Simulation summary

## Ag1 Ni1 (space group P4/mmm), +1.2% uniaxial strain along [001]
EAM (force field) results
average volume per atom: 15 Å³/atom